Relaxed structures from a DFT study of the reaction N2H4 → NH2* + NH2* (dissociative adsorption) on bare Ti(0001)

They can include metastable forms and reference structures, such as a clean host or a free molecule. Learned potentials proposed many of the starting structures, and made any amorphous part.

A slab (H4N2Ti64, net moment 3.2 μB), relaxed in r2SCAN+rVV10 with the first 32 atoms held:
70
Lattice="11.7103 0 0 -5.8552 10.1414 0 0 0 25" pbc="T T F"
Ti 0 1.69 6
Ti 2.928 1.69 6
Ti 5.855 1.69 6
Ti 8.783 1.69 6
Ti -1.464 4.226 6
Ti 1.464 4.226 6
Ti 4.391 4.226 6
Ti 7.319 4.226 6
Ti -2.928 6.761 6
Ti 0 6.761 6
Ti 2.928 6.761 6
Ti 5.855 6.761 6
Ti -4.391 9.296 6
Ti -1.464 9.296 6
Ti 1.464 9.296 6
Ti 4.391 9.296 6
Ti 1.464 0.845 8.313
Ti 4.391 0.845 8.313
Ti 7.319 0.845 8.313
Ti 10.246 0.845 8.313
Ti 0 3.381 8.313
Ti 2.928 3.381 8.313
Ti 5.855 3.381 8.313
Ti 8.783 3.381 8.313
Ti -1.464 5.916 8.313
Ti 1.464 5.916 8.313
Ti 4.391 5.916 8.313
Ti 7.319 5.916 8.313
Ti -2.928 8.451 8.313
Ti 0 8.451 8.313
Ti 2.928 8.451 8.313
Ti 5.855 8.451 8.313
Ti 2.947 1.72 10.739
Ti 4.377 4.196 10.741
Ti 7.314 4.264 10.736
Ti -1.499 9.282 10.736
Ti 5.939 1.644 10.796
Ti 0.021 1.708 10.777
Ti 8.765 1.668 10.773
Ti -1.458 4.215 10.763
Ti 1.443 4.241 10.771
Ti 2.924 6.74 10.777
Ti -2.952 6.776 10.803
Ti 0.012 6.764 10.763
Ti 5.859 6.758 10.77
Ti -4.385 9.297 10.772
Ti 1.474 9.327 10.772
Ti 4.428 9.277 10.764
Ti 10.262 0.847 12.947
Ti 4.404 0.883 12.914
Ti 5.828 3.353 12.917
Ti 8.749 3.374 12.917
Ti 2.935 8.445 12.946
Ti -0.01 8.487 12.917
Ti 1.526 0.845 12.961
Ti -0.012 3.39 12.988
Ti 2.878 3.41 12.951
Ti -1.474 5.925 12.954
Ti 1.452 5.926 12.989
Ti 4.423 5.867 12.962
Ti 7.288 5.889 13.007
Ti 5.891 8.43 12.981
Ti -2.916 8.493 13.008
Ti 7.397 0.805 13.148
N 5.488 1.905 14.815
N 6.731 1.19 15.244
H 4.668 1.423 15.227
H 5.481 2.849 15.24
H 6.458 0.388 15.812
H 7.288 1.83 15.809

A slab (H4N2Ti64, net moment 0.9 μB), relaxed in r2SCAN+rVV10 with the first 32 atoms held:
70
Lattice="11.7103 0 0 -5.8552 10.1414 0 0 0 25" pbc="T T F"
Ti 0 1.69 6
Ti 2.928 1.69 6
Ti 5.855 1.69 6
Ti 8.783 1.69 6
Ti -1.464 4.226 6
Ti 1.464 4.226 6
Ti 4.391 4.226 6
Ti 7.319 4.226 6
Ti -2.928 6.761 6
Ti 0 6.761 6
Ti 2.928 6.761 6
Ti 5.855 6.761 6
Ti -4.391 9.296 6
Ti -1.464 9.296 6
Ti 1.464 9.296 6
Ti 4.391 9.296 6
Ti 1.464 0.845 8.313
Ti 4.391 0.845 8.313
Ti 7.319 0.845 8.313
Ti 10.246 0.845 8.313
Ti 0 3.38 8.313
Ti 2.928 3.38 8.313
Ti 5.855 3.38 8.313
Ti 8.783 3.38 8.313
Ti -1.464 5.916 8.313
Ti 1.464 5.916 8.313
Ti 4.391 5.916 8.313
Ti 7.319 5.916 8.313
Ti -2.928 8.451 8.313
Ti 0 8.451 8.313
Ti 2.928 8.451 8.313
Ti 5.855 8.451 8.313
Ti 5.859 1.617 10.744
Ti 0.064 1.712 10.721
Ti 4.338 4.26 10.731
Ti 4.414 9.239 10.715
Ti 2.96 1.71 10.767
Ti 8.688 1.736 10.827
Ti -1.493 4.153 10.783
Ti 1.43 4.249 10.777
Ti 7.384 4.243 10.754
Ti 5.851 6.729 10.767
Ti -2.935 6.79 10.762
Ti 0.015 6.755 10.761
Ti 2.898 6.773 10.779
Ti -4.398 9.296 10.785
Ti -1.498 9.294 10.769
Ti 1.508 9.357 10.781
Ti 10.288 0.826 12.8
Ti 5.82 3.384 12.797
Ti -1.464 5.895 12.928
Ti 0.015 8.465 12.931
Ti 1.493 0.844 12.968
Ti 4.381 0.846 12.975
Ti -0.015 3.369 12.969
Ti 2.898 3.39 12.966
Ti 1.467 5.92 12.999
Ti 4.378 5.931 12.971
Ti 7.315 5.919 12.959
Ti -2.931 8.448 12.996
Ti 5.863 8.43 12.973
Ti 2.936 8.483 12.952
Ti 7.256 0.863 13.148
Ti 8.781 3.417 13.154
N 7.878 1.413 15.295
N 8.246 2.819 15.309
H 8.744 0.876 15.368
H 7.38 3.353 15.407
H 7.286 1.175 16.091
H 8.853 3.037 16.098

A slab (H4N2Ti64, net moment 3.3 μB), relaxed in r2SCAN+rVV10 with the first 32 atoms held:
70
Lattice="11.7103 0 0 -5.8552 10.1414 0 0 0 25" pbc="T T F"
Ti 0 1.69 6
Ti 2.928 1.69 6
Ti 5.855 1.69 6
Ti 8.783 1.69 6
Ti -1.464 4.226 6
Ti 1.464 4.226 6
Ti 4.391 4.226 6
Ti 7.319 4.226 6
Ti -2.928 6.761 6
Ti 0 6.761 6
Ti 2.928 6.761 6
Ti 5.855 6.761 6
Ti -4.391 9.296 6
Ti -1.464 9.296 6
Ti 1.464 9.296 6
Ti 4.391 9.296 6
Ti 1.464 0.845 8.313
Ti 4.391 0.845 8.313
Ti 7.319 0.845 8.313
Ti 10.246 0.845 8.313
Ti 0 3.381 8.313
Ti 2.928 3.381 8.313
Ti 5.855 3.381 8.313
Ti 8.783 3.381 8.313
Ti -1.464 5.916 8.313
Ti 1.464 5.916 8.313
Ti 4.391 5.916 8.313
Ti 7.319 5.916 8.313
Ti -2.928 8.451 8.313
Ti 0 8.451 8.313
Ti 2.928 8.451 8.313
Ti 5.855 8.451 8.313
Ti 4.353 4.218 10.75
Ti 7.311 4.231 10.732
Ti -0.005 6.788 10.748
Ti -4.387 9.303 10.729
Ti 4.435 9.28 10.747
Ti 5.868 1.615 10.808
Ti -0.024 1.713 10.76
Ti 2.944 1.7 10.773
Ti 8.742 1.663 10.787
Ti -1.448 4.229 10.765
Ti 1.446 4.221 10.797
Ti -2.941 6.731 10.757
Ti 5.868 6.728 10.768
Ti 2.937 6.769 10.752
Ti -1.468 9.308 10.764
Ti 1.523 9.312 10.803
Ti 1.428 0.842 12.931
Ti 5.838 3.389 12.896
Ti 8.775 3.396 12.915
Ti 1.465 5.968 12.948
Ti -2.95 8.423 12.904
Ti 5.911 8.411 12.928
Ti 0.01 8.507 12.949
Ti 4.329 0.834 13.035
Ti 10.226 0.807 12.955
Ti -0.027 3.37 12.994
Ti 2.908 3.385 12.985
Ti -1.437 5.944 12.956
Ti 4.388 5.905 12.955
Ti 7.334 5.884 12.98
Ti 3.02 8.449 12.972
Ti 7.315 0.833 13.115
N 2.954 10.124 14.447
N -0.148 10.12 14.455
H 5.912 0.796 15.04
H 9.366 0.528 15.112
H -0.342 9.388 15.144
H 2.512 9.427 15.054

A slab (H4N2Ti64, net moment 3.3 μB), relaxed in r2SCAN+rVV10 with the first 32 atoms held:
70
Lattice="11.7103 0 0 -5.8552 10.1414 0 0 0 25" pbc="T T F"
Ti 0 1.69 6
Ti 2.928 1.69 6
Ti 5.855 1.69 6
Ti 8.783 1.69 6
Ti -1.464 4.226 6
Ti 1.464 4.226 6
Ti 4.391 4.226 6
Ti 7.319 4.226 6
Ti -2.928 6.761 6
Ti 0 6.761 6
Ti 2.928 6.761 6
Ti 5.855 6.761 6
Ti -4.391 9.296 6
Ti -1.464 9.296 6
Ti 1.464 9.296 6
Ti 4.391 9.296 6
Ti 1.464 0.845 8.313
Ti 4.391 0.845 8.313
Ti 7.319 0.845 8.313
Ti 10.246 0.845 8.313
Ti 0 3.381 8.313
Ti 2.928 3.381 8.313
Ti 5.855 3.381 8.313
Ti 8.783 3.381 8.313
Ti -1.464 5.916 8.313
Ti 1.464 5.916 8.313
Ti 4.391 5.916 8.313
Ti 7.319 5.916 8.313
Ti -2.928 8.451 8.313
Ti 0 8.451 8.313
Ti 2.928 8.451 8.313
Ti 5.855 8.451 8.313
Ti -0.006 1.676 10.75
Ti 2.914 1.724 10.749
Ti 5.85 6.75 10.728
Ti -1.474 9.296 10.734
Ti 4.425 9.262 10.749
Ti 8.794 1.63 10.799
Ti 5.926 1.714 10.807
Ti -1.493 4.213 10.751
Ti 1.457 4.238 10.798
Ti 4.388 4.202 10.772
Ti 7.302 4.225 10.763
Ti 0.003 6.742 10.763
Ti -2.913 6.786 10.758
Ti 2.893 6.767 10.759
Ti -4.358 9.298 10.768
Ti 1.468 9.343 10.787
Ti 4.373 0.852 12.895
Ti 8.732 3.34 12.949
Ti 4.374 5.944 12.928
Ti 7.329 5.947 12.906
Ti -0.018 8.445 12.914
Ti 5.915 8.418 12.929
Ti 10.291 0.765 12.968
Ti 1.467 0.851 12.954
Ti -0.049 3.349 12.95
Ti 2.913 3.391 12.987
Ti 5.832 3.439 13.032
Ti -1.477 5.878 12.955
Ti 1.456 5.94 12.993
Ti -2.897 8.451 12.983
Ti 2.948 8.481 12.957
Ti 7.326 0.848 13.116
N 2.958 10.121 14.448
N 7.259 2.664 14.452
H 6.626 2.094 15.025
H 9.203 0.709 15.054
H 7.803 3.179 15.15
H 2.754 9.371 15.115

A slab (H4N2Ti64, net moment 3.3 μB), relaxed in r2SCAN+rVV10 with the first 32 atoms held:
70
Lattice="11.7103 0 0 -5.8552 10.1414 0 0 0 25" pbc="T T F"
Ti 0 1.69 6
Ti 2.928 1.69 6
Ti 5.855 1.69 6
Ti 8.783 1.69 6
Ti -1.464 4.226 6
Ti 1.464 4.226 6
Ti 4.391 4.226 6
Ti 7.319 4.226 6
Ti -2.928 6.761 6
Ti 0 6.761 6
Ti 2.928 6.761 6
Ti 5.855 6.761 6
Ti -4.391 9.296 6
Ti -1.464 9.296 6
Ti 1.464 9.296 6
Ti 4.391 9.296 6
Ti 1.464 0.845 8.313
Ti 4.391 0.845 8.313
Ti 7.319 0.845 8.313
Ti 10.246 0.845 8.313
Ti 0 3.381 8.313
Ti 2.928 3.381 8.313
Ti 5.855 3.381 8.313
Ti 8.783 3.381 8.313
Ti -1.464 5.916 8.313
Ti 1.464 5.916 8.313
Ti 4.391 5.916 8.313
Ti 7.319 5.916 8.313
Ti -2.928 8.451 8.313
Ti 0 8.451 8.313
Ti 2.928 8.451 8.313
Ti 5.855 8.451 8.313
Ti 2.94 1.682 10.749
Ti -2.918 6.76 10.722
Ti -1.484 9.284 10.746
Ti 4.407 9.288 10.733
Ti 0.022 1.707 10.764
Ti 5.89 1.717 10.816
Ti 8.775 1.664 10.774
Ti -1.473 4.203 10.766
Ti 1.451 4.242 10.788
Ti 4.41 4.226 10.757
Ti 7.322 4.209 10.78
Ti 2.893 6.738 10.751
Ti 0.011 6.774 10.776
Ti 5.825 6.785 10.756
Ti -4.419 9.289 10.766
Ti 1.412 9.355 10.792
Ti 4.421 0.8 12.941
Ti 10.286 0.826 12.923
Ti 2.939 3.368 12.942
Ti -1.485 5.898 12.941
Ti 7.312 5.96 12.89
Ti -2.957 8.43 12.922
Ti 2.929 8.453 12.886
Ti 1.499 0.84 12.958
Ti 8.784 3.338 12.99
Ti -0.006 3.379 12.979
Ti 5.832 3.444 13.031
Ti 1.443 5.932 12.998
Ti 4.365 5.927 12.951
Ti -0.038 8.463 12.99
Ti 5.842 8.463 12.983
Ti 7.355 0.886 13.089
N 5.88 0.004 14.454
N 7.256 2.726 14.458
H 0.534 9.484 15.049
H 5.231 0.445 15.116
H 6.95 1.987 15.096
H 7.655 3.423 15.091

A slab (H4N2Ti64, net moment 3.3 μB), relaxed in r2SCAN+rVV10 with the first 32 atoms held:
70
Lattice="11.7103 0 0 -5.8552 10.1414 0 0 0 25" pbc="T T F"
Ti 0 1.69 6
Ti 2.928 1.69 6
Ti 5.855 1.69 6
Ti 8.783 1.69 6
Ti -1.464 4.226 6
Ti 1.464 4.226 6
Ti 4.391 4.226 6
Ti 7.319 4.226 6
Ti -2.928 6.761 6
Ti 0 6.761 6
Ti 2.928 6.761 6
Ti 5.855 6.761 6
Ti -4.391 9.296 6
Ti -1.464 9.296 6
Ti 1.464 9.296 6
Ti 4.391 9.296 6
Ti 1.464 0.845 8.313
Ti 4.391 0.845 8.313
Ti 7.319 0.845 8.313
Ti 10.246 0.845 8.313
Ti 0 3.38 8.313
Ti 2.928 3.38 8.313
Ti 5.855 3.38 8.313
Ti 8.783 3.38 8.313
Ti -1.464 5.916 8.313
Ti 1.464 5.916 8.313
Ti 4.391 5.916 8.313
Ti 7.319 5.916 8.313
Ti -2.928 8.451 8.313
Ti 0 8.451 8.313
Ti 2.928 8.451 8.313
Ti 5.855 8.451 8.313
Ti -0.005 1.699 10.721
Ti 8.802 1.68 10.747
Ti 5.853 6.78 10.732
Ti 1.465 9.311 10.748
Ti 2.94 1.706 10.779
Ti 5.815 1.705 10.815
Ti -1.48 4.228 10.776
Ti 1.489 4.229 10.766
Ti 4.417 4.232 10.772
Ti 7.293 4.153 10.793
Ti -2.891 6.744 10.752
Ti -0.009 6.741 10.789
Ti 2.901 6.773 10.765
Ti -4.395 9.257 10.758
Ti -1.476 9.312 10.756
Ti 4.411 9.276 10.765
Ti 1.43 0.818 12.889
Ti 10.28 0.832 12.922
Ti 7.342 0.894 12.942
Ti 0.027 3.371 12.94
Ti 7.316 5.917 12.887
Ti 4.388 5.958 12.921
Ti 0.006 8.469 12.941
Ti 4.344 0.793 13.029
Ti 8.793 3.343 12.991
Ti 2.965 3.405 12.99
Ti -1.469 5.889 12.998
Ti 1.468 5.913 12.98
Ti -2.923 8.422 12.953
Ti 5.851 8.434 12.984
Ti 2.915 8.485 12.959
Ti 5.8 3.388 13.087
N 4.26 2.385 14.457
N 7.305 2.557 14.454
H 7.608 3.337 15.046
H 7.259 1.776 15.119
H 3.456 2.387 15.091
H 5.054 2.483 15.095
